r2SCAN+U predicts that CuMnP2O7 in C2 has a 2p orbital population per O atom (occupied states) of 4.9 and an occupied O 2p band center relative to the valence band maximum of -4.52 eV.
r2SCAN+rVV10 predicts that P1 Rb1 S4 Zn1 in P21/m, #11 has an energy separation between the two highest valence bands of 0.35 eV.